formula; space group; functional; remark; formation energy [eV per atom]
Ag2 Cr2 S6 Sn1; C2/m, monoclinic; HSE; doubtful: it includes the strain energy of another functional's geometry; -0.6
Co5 Cu1 Ga4; P4/mmm, tetragonal; BEEF-vdW; doubtful: it includes the strain energy of another functional's geometry; -0.1